DFT results

| Crystal | Case | Theory | Remark | Internal electric field along the film normal (positive along the polarization) [MV/cm] |
|---|---|---|---|---|
| short-circuited V(001)/KNbO₃(001)/V(001) capacitor with a tetragonal P4mm film | 17 cation planes thick, ending in KO, bcc V strained to fit the film, started as one domain, polarity named as it started | PBEsol on r2SCAN+rVV10 geometries | not checked against measurements; the electrode is strained by up to 5.8%; the film split into two opposed domains, so its polarization and field are only means; sensitive to the k-mesh; carriers spilled into the film in r2SCAN+rVV10, so barriers and fields reflect a pinned band edge, not the interface; rough, as the potential in the film isn't linear | 0.0 |